DFT results

Q: What does r2SCAN+rVV10 give for InGa$_2$Te$_3$(100) (space group C2/m)?
A: The surface energy per unit area is 0.17 J m-2.

Q: What does r2SCAN+rVV10 give for Cu$_2$GeTeS$_2$(011) (space group Imm2)?
A: The surface energy per unit area is 0.53 J m-2.

Task: estimate the r2SCAN+rVV10 result for Sc$_3$BO$_6$(110) (space group Cmc2$_1$).
Answer: surface energy per unit area 1.62 J m-2

Task: estimate the r2SCAN+D4 result for rhombohedral GeSe(01$\bar{1}$5).
Answer: surface energy per unit area 0.31 J m-2

Q: What does r2SCAN give for the (10-10) surface of CaLaZn10 (space group P6/mmm)?
A: The surface energy per unit area is 1.07 J m-2.

Q: What does r2SCAN give for the (01-15) surface of CdAlSbS (space group R3m) (remark: may be polar)?
A: The surface energy per unit area is 0.67 J m-2.

Q: What does r2SCAN give for HgSO$_4$(010) (space group Pmn2$_1$)?
A: The surface energy per unit area is 0.30 J m-2.

Task: estimate the r2SCAN+U result for the (10-12) face of CrO6PrTe (space group P-31c).
Answer: surface energy per unit area 1.24 J m-2

Task: estimate the r2SCAN+rVV10 result for the (012) surface of Mn3Fe (space group Pmmm).
Answer: surface energy per unit area 2.23 J m-2

Task: estimate the r2SCAN+rVV10 result for CdZnSn$_2$As$_4$(116) (space group I$\bar{4}$).
Answer: surface energy per unit area 0.80 J m-2

Q: What does r2SCAN give for the (100) surface of Tl2SeCl4 (space group P4/mmm)?
A: The surface energy per unit area is 0.12 J m-2.

Q: What does r2SCAN give for 6H-perovskite LiBa$_3$Ir$_2$O$_9$(0001)?
A: The surface energy per unit area is 0.64 J m-2.

Task: estimate the r2SCAN+rVV10 result for Cs$_2$(O$_2$)Br(20$\bar{1}$) (space group C2/m) (remark: perhaps lowered by a distortion).
Answer: surface energy per unit area 0.24 J m-2

Q: What does r2SCAN give for BaSr$_2$Ag$_4$(107) (space group Immm)?
A: The surface energy per unit area is 0.54 J m-2.

Task: estimate the r2SCAN result for MgZn$_2$BeO$_4$(102) (space group I$\bar{4}$2m).
Answer: surface energy per unit area 1.27 J m-2

Q: What does r2SCAN give for the (21-34) surface of NaInSe2 (space group R-3m)?
A: The surface energy per unit area is 0.37 J m-2.

Task: estimate the r2SCAN result for Sc$_2$Co$_3$Cu(01$\bar{1}$2) (space group R$\bar{3}$m).
Answer: surface energy per unit area 2.09 J m-2

Q: What does r2SCAN give for Hf$_2$Ga(211) (space group I4/mcm)?
A: The surface energy per unit area is 1.95 J m-2.

Q: What does r2SCAN+rVV10 give for the (110) surface of Ca5Sn2As6 (space group Pbam)?
A: The surface energy per unit area is 0.83 J m-2.

Task: estimate the PBEsol result for A15 V$_3$Si(321).
Answer: surface energy per unit area 2.88 J m-2

Task: estimate the r2SCAN result for CaMn$_2$Bi$_2$(10$\bar{1}$0) (space group P$\bar{3}$m1).
Answer: surface energy per unit area 0.72 J m-2

Q: What does r2SCAN give for the (0001) face of NaSc3Se4 (space group P63/mmc)?
A: The surface energy per unit area is 0.53 J m-2.

Task: estimate the r2SCAN result for Li$_2$RuO$_3$(131) (space group C2/m).
Answer: surface energy per unit area 1.04 J m-2

Task: estimate the r2SCAN result for BaAu$_3$Cd$_2$(110) (space group Cmcm).
Answer: surface energy per unit area 0.66 J m-2